DFT results

| crystal | case | method | remark | shortest O_ads–Ir_surf bond distance [Å] |
|---|---|---|---|---|
| OH/IrO2(110) adsorption system with a bare substrate | adsorbed without dissociation, 0.83/nm² | RPBE | the thin slab distorts | 1.95 |